Q: What does r2SCAN+rVV10//rev-vdW-DF2 give for the formation of N2* and O* from N2O* on the Rh(111) slab with Cp preadsorbed at a surface density of 1.9 nm⁻² (1.57 nm² cell) (remark: the same calculation in rev-vdW-DF2 missed its lab check on clean surfaces' barriers; the slab's lower magnetic state isn't used; the clean surface's cell may differ in width)?
A: The energy of the transition state less that on the clean surface, both relative to the gas is -0.30 eV.